Computed values

- tetragonal ScZn2LiSe4 [No. 121]: optB88-vdW (remark: doubtful: it includes the strain energy of another functional's geometry) enthalpy of formation -1.08 eV atom⁻¹
- orthorhombic LiGeNO [No. 59]: DFT (LDA) (remark: doubtful: it includes the strain energy of another functional's geometry) enthalpy of formation -1.34 eV atom⁻¹
- trigonal Ag2InLi3At6 [No. 157]: DFT-PBEsol enthalpy of formation -0.68 eV atom⁻¹
- GaTaO4 [F-43m]: OFR2 enthalpy of formation -2.34 eV atom⁻¹